First-principles data

r2SCAN gives V16Se15Cl [Fmm2] a ρ of 5.72 g/cm3, a formation energy with respect to competing phases of 59 meV per atom and a crystal binding energy relative to isolated atoms of 4.58 eV/atom.